Computed values

evGW0@PBEsol predicts that Zr2N2Se (space group C2/m) has a calculated band gap of 1.0 eV.
HSE06 gives cubic MgZrFe4 (space group F-43m) (remark: without LO-TO splitting) a highest zone-center phonon of 323 cm⁻¹.
r2SCAN+SOC gives rhombohedral Hf3N (space group R-3c) a formation energy of -1.0 eV per atom.
PBEsol gives triclinic TiSnTeSSe2 (space group P1) a volume of 29 Å³ per atom.